Calculations on Ti-O bond breaking by acid hydrolysis (H₃O⁺, aqueous) in the Ti(OH)₃-OTi(OH)₃ cluster model of TiO₂ (1 further explicit water, etchant at 1 mol/L, hydrolysis) with ωB97M-V/SMD//B3LYP-D4 (remark: this method missed its lab check; the change with temperature is unreliable; the metal has fewer neighbors than in many solids, so may react far more easily than its film; the metal may hold too few waters; with so few waters the barrier may be far off; ωB97M-V's barriers on metals are below measured ones; forms with a further bridge, which can be much lower, were left out) yield an activation free energy at 80 °C (largest rise from the reactants or any earlier minimum) of 53.3 kJ mol⁻¹, a base-10 logarithm of the per-bond Eyring rate in s⁻¹ at 80 °C and an etchant concentration of 1 mol L⁻¹ of 5.0, an activation free energy at 160 °C (largest rise from the reactants or any earlier minimum) of 55.9 kJ mol⁻¹ and a base-10 logarithm of the per-bond Eyring rate in s⁻¹ at 160 °C and an etchant concentration of 1 mol L⁻¹ of 6.2.

With HSE06 on r2SCAN geometries, we obtain for an In atom (bonded to 6 O; 2.96 Å from the defect) at an O vacancy (charge +2; the missing O was bonded to 1 In and 2 Ga; nearest metals Ga at 1.9 Å, Ga at 2.3 Å, In at 2.5 Å, In at 3.0 Å and Ga at 3.2 Å) in a-In–Ga–Zn–O with cation ratio In:Ga:Zn = 2:3:1 (remark: such values missed their lab check, which had only other elements; a learned potential made the glass) a quadrupole coupling constant C_Q of ¹¹⁵In of -198 MHz.

With binary-encounter-Bethe (BEB) theory on G0W0 levels//ωB97X-D3(BJ), we obtain for gaseous Si2H3 (name: disilenyl radical) (remark: not checked against measurements) an electron-impact ionization rate constant (Maxwellian EEDF, T_e = 2 eV) of 7.2e-16 m³/s, an electron-impact ionization rate constant (Maxwellian EEDF, T_e = 3 eV) of 4.5e-15 m³/s, an electron-impact ionization rate constant (Maxwellian EEDF, T_e = 5 eV) of 2.2e-14 m³/s and an electron-impact ionization rate constant (Maxwellian EEDF, T_e = 10 eV) of 9.1e-14 m³/s.

With HSE06-D3(BJ)//r2SCAN+rVV10, we obtain for the ligand transfer Cl* + Htfac → tfac* + HCl (tfac = trifluoroacetylacetonate), which hands tfac to a top Hf atom (originally bonded to 4 O and 3 Cl) on chlorinated (1̄11) facet of m-HfO₂ carrying 9.2 Cl per square nanometre (1.31 nm² cell) (remark: r2SCAN+rVV10 missed its lab check on barriers; a far lower form of the product probably exists; a higher saddle may lie on the way; a lower path may exist; includes the strain of a crowded layer) a barrier for the reverse step, starting from the adsorbed products of 0.75 eV.

Calculations on a C atom (in C8H19N2Si; bonded to 3 H and C; one of 6 alike) of reacted SiH2(NHtBu)2 (split into C8H19N2Si (on N and Si), H (on Si) and 2 × H (on N)) on bare β-Si3N4(0001) (coverage 0.67 per nm²) with r2SCAN on r2SCAN+rVV10 geometries (remark: the surface is metastable, as it has a lower form; other products may be lower) yield an atoms-in-molecules (AIM) charge on C in the ground state of -0.04 e, a Bader charge of C with the core hole (hole charge included) of -1.11 e, a Bader electron gain ΔN of the adsorbate in response to core ionization (overestimates the transferred charge) of 0.15 and a range of initial-state C 1s core-level shifts among like atoms (max − min) of 0.34 eV.

Calculations on yttrium and vanadium co-doped HfO₂, antipolar orthorhombic phase (Pbca), at 6.25% and 6.25% of cation sites, respectively (stress-free, one quasi-random Hf28Y2V2O64 cell) with HSE06 on r2SCAN+rVV10 geometries (remark: not checked against measurements) yield a HOMO offset relative to the polar orthorhombic Pca2_1 phase, with levels aligned at the anions of -0.08 eV and a ΔE_CBM vs polar Pca21 phase (anion alignment) of -0.09 eV.

With rev-vdW-DF2, we obtain for the reaction NH3* + O* → NH2* + OH* on Ir(111) precovered with 6.8 CN per nm² (1.03 nm² cell) (remark: this method missed its lab check on clean surfaces' barriers; the layer rearranges into a higher form than its reference, and a lower one may exist; the search may have missed a lower arrangement of the layer) an E_act vs. separately adsorbed reactants of 1.41 eV, a reverse barrier referenced to the products adsorbed separately of 0.52 eV and a difference in gas-referenced transition-state energy between the covered and clean surfaces (covered − clean) of 0.25 eV.

Calculations on RhH(CO)₄ on Rh(111) with 6.0 preadsorbed CO per nm² (1.01 nm² cell) with rev-vdW-DF2 (remark: a ligand is bound by another atom than usual; an adsorbed state may be short-lived; it may split as it lands) yield a Bader net charge Q_ads of -0.42 e, a work function shift upon adsorption of -0.36 eV and an upper end of the adsorbate's harmonic vibrational spectrum of 2069 cm-1.

Calculations on the complex formed by a B substitutional and an O substitutional (B_C–O_C) in diamond (C) (charge -2, spin 1/2, about C1 symmetry, nucleus: C with 4 C at 1.47 to 1.55 Å, 1.47 Å from the atom with the most spin, the higher in isotropic coupling's size of 2 such) with r2SCAN on HSE06 geometries (remark: in a test radical the isotropic part was over 25% off the all-electron value) yield an isotropic ¹³C hyperfine coupling constant of -27.2 MHz and a ¹³C anisotropic hyperfine parameter b (A∥ = a + 2b) of 1.05 MHz.

Calculations on MoHCp(CO)3 adsorbed on Mo(110) precovered with 9.1 CO per nm² (1.75 nm² cell) with rev-vdW-DF2 (remark: this method missed its lab check on clean surfaces; an adsorbed state may be short-lived; it may split as it lands) yield a change in adsorption energy relative to the clean surface (positive = weaker binding) of 1.33 eV.

Calculations on aqueous [Fe(C10H12N2O8)(OH)]²⁻ (distorted pentagonal bipyramidal, sextet, ligand bound by 2 amine N and 4 carboxyl O; ligand, in any protonation state: ethylenediaminetetraacetate) with ωB97M-V/SMD//B3LYP-D4 with no outer waters yield an intrinsic atomic orbital (IAO) charge of the Fe atom of 1.83 e, an intrinsic atomic orbital charge on the ethylenediaminetetraacetate ligand of -3.13 e, an intrinsic atomic orbital (IAO) charge of the hydroxo ligand of -0.70 e, a maximum hydrogen IAO charge of 0.368 e and a Fe spin population of 4.27.

With r2SCAN+rVV10, we obtain for a top Cu atom (originally bonded to 1 O) carrying 1 Cl and 1 py (the surface has 1 H on its O atoms; py = pyridine) on bare Cu2O(111) (1.24 nm² cell) (remark: its electronic state is in doubt) a Bader net atomic charge (NAC) of Cu of 0.89 e, an overall QTAIM (Bader) charge of the ligands of -0.65 e, a Δz(Cu), outward positive of 2.19 Å, a shortest bond length between the Cu atom and the surface of 1.99 Å and a number of surface atoms still bonded to the Cu atom of 2.

Calculations on an interstitial O2 molecule in amorphous In-Ga-Zn oxide (In:Ga:Zn = 1:1:2) (at a site beside a void where it rests at charge 0 as a triplet O2 molecule, with O bonded to no metal, and O bonded to no metal, Fermi level at the conduction band minimum, against O2 gas) with DD-PBE0 (remark: a learned potential made the glass; not checked against measurements, and a related check on crystals missed; without dispersion; one site in one model) yield a defect formation energy E^f[X^q] for q = 0 of 1.14 eV.

Calculations on a Ga atom (neighbours O at 1.86, 1.91, 1.98 and 2.13 Å; H at 1.66 Å; nearest metal Zn at 3.15 Å; 1.66 Å from the defect) at an O vacancy holding two H (charge 0; as two H on metals; the missing O was bonded to 2 In, 1 Ga and 1 Zn; nearest metals In at 2.0 Å, In at 2.2 Å, Ga at 2.3 Å, Zn at 2.8 Å and Ga at 3.3 Å) in a-In–Ga–Zn–O with cation ratio In:Ga:Zn = 3:1:2 with HSE06 ΔSCF on r2SCAN geometries (remark: not checked against measurements; a learned potential made the glass; includes a lasting rearrangement of the glass) yield a ΔBE(Ga 2p) relative to the Ga mean in the defect-free film of 0.06 eV.

Calculations on the metathesis reaction Hf(CH₃O)₄ + Zn(C₂H₅)₂ → Hf(C₂H₅)(CH₃O)₃ + Zn(C₂H₅)(CH₃O) in the gas phase with ωB97X-D3(BJ) yield an interatomic distance R(Hf-C) of the newly created bond in the first product of 2.23 Å, a Mayer bond order of the new Hf-C bond in the first product of 0.95, a q_Hf (Hirshfeld, product 1) of 0.83 e, a new Zn–O bond length in the second product of 1.78 Å, a Mayer bond order (MBO) of the newly formed Zn–O bond in the second product of 0.90 and a Hirshfeld charge of the zinc atom in the second product of 0.55 e.

Calculations on P_B at the B core of the 30° Shockley partial dislocation in BP (F4̄3m, no. 216) (Burgers vector 1/6⟨112⟩, line along ⟨110⟩, glide plane (111), core structure: glide set, with its core atoms paired along the line, one defect per 12.8 Å of line) with HSE06 on r2SCAN geometries (remark: not checked against measurements) yield a most stable charge state at the dislocation core with the Fermi level at mid-gap of 2 e, a stable q (bulk site, E_F − E_V = E_g/2) of 2 e, a bulk defect level (+2/+1) above E_v of 1.25 eV and a bulk defect level (+1/0) above E_v of 1.65 eV.